Calculated properties

[GLLB-SC] CsSrCO3F (P-6m2), -3% biaxial strain in the (11-20) plane, other dimensions held: average electron effective mass = 0.54 m₀